Calculated properties

CNC(CH2)NC on Rh(111) with 9.9 preadsorbed O atoms per nm², simulation cell of 1.01 nm² in the surface plane by rev-vdW-DF2 (remark: this method missed its lab check on clean surfaces; the layer rearranges into a higher form than its reference, and a lower one may exist; the search may have missed a lower arrangement of the layer) → formation energy relative to CH4(g), NH3(g) and H2(g) 7.65 eV, ΔE_ads relative to the clean surface (positive = weaker adsorption) 1.73 eV
amorphous-phase Si3N4, reaction Si-N + H2 → Si-H + H-N of one molecule with one Si-N bond, at one 1.66 Å bond selected for low transition-state and product energies, attacked Si coordinated by 4 N, leaving N by 2 Si, Si–N–Si angle 113° by PBE0-D3(BJ) on r2SCAN+rVV10 geometries (remark: the same calculation in r2SCAN+rVV10 missed its lab check on reaction energies; a learned potential made the glass; the attacked bond doesn't fully break) → ΔE_rxn (vs. free molecule + empty glass, negative = favourable) -0.55 eV
non-crystalline SiOCN with 11 atom % H (represented by Si40O40N18C10H14), one triplet O2 molecule by r2SCAN+rVV10 (remark: not checked against measurements; the glass is a bond-switching model; the search can miss sites where the gas takes an electron or reacts; in some cells the barrier is only a lower bound for its path) → 5-cell median of the bottleneck energy on the easiest permeation path through the glass, relative to the permeant in vacuum 0.46 eV, zero-point-corrected permeation barrier (maximum along the most favorable pathway through the glass, referenced to the isolated gas-phase species, median of 5 simulation cells) 0.50 eV, median of E_TS − E_min for diffusion over 5 cells (TS: highest point of the easiest path through the glass, min: lowest-energy site) 0.79 eV, median ZPE-corrected diffusion barrier over 5 cells, from the most stable site to the highest point of the easiest path through the amorphous network 0.81 eV
amorphous In-Ga-Zn oxide (In:Ga:Zn = 1:1:4), Ga atom (bonded to 4 O at 1.81 to 1.84 Å), defect-free, quenched sample 2 by HSE06 on r2SCAN geometries (remark: such values missed their lab check; a learned potential made the glass) → ⁷¹Ga QCC (C_Q) -11.9 MHz
cation-codoped polar orthorhombic ZrO2 containing Y (6.25% of cation sites) and Ta (6.25% of cation sites), (001) film with ε_xx = ε_yy = +2% in the film plane, one Zr28Y2Ta2O64 SQS supercell, homogeneous reversal, former spacer layers carrying the polarization afterwards and former polar layers acting as spacers by r2SCAN+rVV10 → saddle-point volume per cation site 35.25 Å³, computed energy band gap (at the transition state) 4.28 eV
TiRe (Pm-3m) by RPBE (remark: not checked against measurements) → ballistic conductance per unit area across the (001) plane 1.19 ×10¹⁵ S/m², ballistic conductance per unit area across the (110) plane 1.16 ×10¹⁵ S/m², ballistic conductance per unit area across the (111) plane 1.16 ×10¹⁵ S/m², ⟨G/A⟩ in the ballistic limit, averaged over all plane normals 1.17 ×10¹⁵ S/m²
Hf0.5Zr0.5O2:Gd,Si (antipolar Pbca, Gd = 12.5% of cations, Si = 6.25% of cations, compensating V_O = 3.12% of O sites), 0 GPa, Hf13Zr13Gd4Si2O62 quasirandom supercell, single configuration by r2SCAN+rVV10 → mean atomic charge of Gd from Bader analysis 2.21 e, mean atomic charge of Hf from Bader analysis 2.72 e, mean atomic charge of Zr from Bader analysis 2.68 e, mean atomic charge of Si from Bader analysis 3.30 e, mean atomic charge of O from Bader analysis -1.38 e
InGaZnO4 with an amorphous structure, O atom (bonded to 2 In and 2 Ga; to 1 In and 2 Ga without the defect; 3.23 Å from the defect) at an O vacancy (charge 0; the missing O was bonded to 1 In, 1 Ga and 2 Zn; nearest metals In at 1.7 Å, Ga at 1.7 Å, Zn at 2.4 Å, Zn at 2.8 Å and In at 3.6 Å) by HSE06 on r2SCAN geometries (remark: such values missed their lab check; a learned potential made the glass) → nuclear quadrupole coupling constant C_Q of ¹⁷O 4.03 MHz
AlF/Ru(0001) by rev-vdW-DF2 → nearest surface Ru distance from adsorbate Al 2.55 Å, d(Al–F) in the adsorbate 1.66 Å
single gas-phase pair of neutral C and Sn atoms, lowest-energy state found, ratio of the interatomic potential to the unscreened nuclear repulsion by scalar-relativistic r2SCAN (remark: not checked against measurements) → screening function at an interatomic distance of 0.15 Å 0.342, screening function at an interatomic distance of 0.2 Å 0.267, screening function at an interatomic distance of 0.25 Å 0.209, screening function at an interatomic distance of 0.3 Å 0.164, screening function at an interatomic distance of 0.35 Å 0.132, screening function at an interatomic distance of 0.4 Å 0.108
hydroxylated α-Al2O3(0001), with 15.3 bridging OH per nm², band of the C-H stretch of CH bonded to two C and Hf (the lower in wavenumber of 2 such; one mode per cell) at the reacting site after the step O-H* + Hf(MeCp)2Me(OMe) → O-Hf(MeCp)2(OMe)* + CH4, 1.4 nm² cell by rev-vdW-DF2 (remark: not checked against measurements; the product may have lower forms) → IR band intensity per simulation cell (electric field along the surface normal) 1.6 km/mol
COH adsorbate on a Mo/Si-terminated (110) slab of tetragonal MoSi2 by rev-vdW-DF2 (remark: this method missed its lab check) → formation energy relative to CH4(g), H2O(g) and H2(g) 1.29 eV
the gas-phase reaction BCl2(OEt) → BHCl2 + MeCHO by PBE0-D3(BJ) (remark: not checked against measurements) → 298 K reaction enthalpy 206.1 kJ mol⁻¹, ΔS_rxn at 298 K and 1 bar 169 J/(mol K)
surface obtained by adsorbing 1.7 HBr per nm² on the bare (111) face of bixbyite-structured In2O3, lateral cell area of 1.78 nm² by HSE06//r2SCAN+rVV10 → E_HOMO of the slab's top half (vs. vacuum level) -7.55 eV, conduction band minimum of the slab's upper half relative to vacuum -4.72 eV
otherwise hydrogen-terminated 4H-SiC(000-1) surface with steps one bilayer high, reaction Br* + H* → HBr(g) (recombinative desorption) at two neighbouring atoms of a step's edge (Si-Br and Si-H), 2.62 nm² slab cell by HSE06-D3(BJ)//r2SCAN+rVV10 (remark: not checked against measurements; a structure isn't fully relaxed; its electronic state is in doubt) → ΔE_rxn (separated products) 4.35 eV, E_des of the gaseous product 0.33 eV
gas-phase dissociative electron attachment e⁻ + SiMe2F(NHSiMe3) → SiMe2F + NHSiMe3⁻ by PBE0-D3(BJ)//ωB97X-D3(BJ) (remark: not checked against measurements) → thermochemical reaction threshold ΔE(0 K) 3.31 eV
gaseous AlH3(SMe2), name: (dimethyl sulfide)trihydridoaluminium by ωB97X-D3(BJ) → ZPVE 2.683 eV
gas-phase dissociative ionization e⁻ + GaCl(OMe) → GaCl⁺ + OCH3 + 2 e⁻ by B2GP-PLYP-D3(BJ)//ωB97X-D3(BJ) (remark: not checked against measurements) → thermochemical reaction threshold ΔE(0 K) 11.37 eV
zincblende Si0.5Ge0.5, fluorine interstitial defect, an ordered alloy, charge 0, spin 1/2, about Cs symmetry, nucleus: F with 1 Si at 1.64 Å, part of the defect, 2.2 Å from the atom with the most spin by PBEsol on HSE06 geometries (remark: this charge is never the stable one; in a test radical the isotropic part was over 25% off the all-electron value) → ¹⁹F isotropic hyperfine interaction A_iso 305 MHz, anisotropic ¹⁹F hyperfine constant b (A∥ = a + 2b) 13.9 MHz
Al substituting for Ru at the coincidence interface of RuAl(110) with N-terminated TiN(111), most stable site, one antisite atom per 1.64 nm², matched at 13:21 surface cells, rotated by 11.3°, TiN strained by 1.7% and -1.2% by DFT (r2SCAN) (remark: an idealized interface, with no sites tried inside the TiN) → distance from the Al antisite atom to the nearest N atom 1.98 Å, d_min(Al-Al) from the antisite atom 2.64 Å, distance from the Al antisite atom to the nearest Ru atom 2.71 Å, AIM charge of the Al antisite 2.02 e, atomic volume of the Al antisite from Voronoi tessellation 11.9 Å³
gaseous SeCl3, name: selenium trichloride by ωB97M-V without VV10//ωB97X-D3(BJ) → molecular dipole moment 0.98 D
gas-phase dissociative ionization e⁻ + Mo(OMe) → Mo⁺ + OCH3 + 2 e⁻ by r2SCAN-D4//ωB97X-D3(BJ) (remark: not checked against measurements) → thermochemical reaction threshold ΔE(0 K) 10.40 eV
Ti_6 supported on CH3-passivated Si(111), every top-layer Si atom capped by a single CH3, putative global minimum, unreacted with the surface by r2SCAN+rVV10 (remark: this method missed its lab check; an atom lies within the surface; may include a change of the surface itself; includes the cost of raising sunken adatoms to the surface; rests on an intact structure that is metastable against reacting with the surface) → binding energy per atom relative to isolated adatoms (positive = bound) 0.27 eV, reaction energy for cluster(N) → cluster(N−1) + isolated adatom, all adsorbed 1.08 eV
atomic I adsorbed on Si-terminated C54-TiSi2(111) precovered with 17.6 Ti per nm², simulation cell of 1.36 nm² in the surface plane by optB88-vdW//rev-vdW-DF2 (remark: the same calculation in rev-vdW-DF2 missed its lab check on clean surfaces; the program warned about an electronic state) → adsorption energy (negative values indicate binding) -4.12 eV, ΔE_ads relative to the clean surface (positive = weaker adsorption) -1.68 eV
gas-phase reaction YCl2(NMe2) → YCl2 + NMe2 by a collision-limit estimate on PBE0-D3(BJ) (remark: not checked against measurements) → upper-limit estimate of log10(k_∞ / s⁻¹) at T = 200 °C -19.9, upper-limit estimate of log10(k_∞ / s⁻¹) at T = 300 °C -13.1, upper-limit estimate of log10(k_∞ / s⁻¹) at T = 400 °C -8.3
gaseous SiH2F, name: fluorosilyl radical by r2SCAN-D4//ωB97X-D3(BJ) (remark: not checked against measurements) → IE_v 9.26 eV, VEA 0.74 eV, vertical detachment energy of the anion 1.82 eV
La-doped polar orthorhombic ZrO2 (Pca2₁) with La on 6.25% of cation sites and charge-compensating vacancies on 1.56% of O sites, (111)-oriented film at -3% biaxial strain, single Zr30La2O63 special quasirandom structure by r2SCAN+rVV10 (remark: not checked against measurements) → cell parameter a 5.233 Å, cell parameter b 5.051 Å, lattice parameter c 5.109 Å
layered hexagonal (held flat) Ga0.75Sc0.25N with In on 12.5% of the cation sites, stress-free, one quasi-random Ga30Sc12In6N48 cell by r2SCAN+rVV10 (remark: not checked against measurements) → cell parameter a 3.463 Å, lattice parameter c 4.626 Å
one tungsten atom on an unsupported, defect-free monolayer of 1T-TiS2 by rev-vdW-DF2 on r2SCAN+rVV10 geometries (remark: the same calculation in r2SCAN+rVV10 missed its lab check; a lower state that displaces an atom of the sheet isn't counted) → E_ads at the most favorable site, referenced to the isolated atom, positive for binding 6.13 eV
gas-phase dissociative electron attachment e⁻ + HiPr-fmd → (CH3)2CHNHCHNC(CH3)2 + H⁻, parent molecule: N,N'-diisopropylformamidine by B2GP-PLYP-D3(BJ)//ωB97X-D3(BJ) (remark: not checked against measurements) → thermochemical reaction threshold ΔE(0 K) 3.09 eV
the reaction cyclo[C(CH2CH3)(O)CHCHCHCHCH]* → PhEt* + O* on Mo(110), PhEt: ethylbenzene by harmonic transition-state theory on optB88-vdW//rev-vdW-DF2 (remark: the same calculation in rev-vdW-DF2 missed its lab check on barriers) → log10 of the forward rate constant in s⁻¹ at 200 °C 12.1, log10 of the forward rate constant in s⁻¹ at 300 °C 12.3, log10 of the forward rate constant in s⁻¹ at 400 °C 12.4, log10 of the reverse rate constant in s⁻¹ at 300 °C, per site at unit coverages -5.0
gaseous MoBr2⁺, quartet, cation of: molybdenum dibromide by ωB97X-D3(BJ) → harmonic frequency 1 of 3 (lowest to highest) 58 cm^-1, harmonic frequency 2 of 3 (lowest to highest) 316 cm^-1, harmonic frequency 3 of 3 (lowest to highest) 390 cm^-1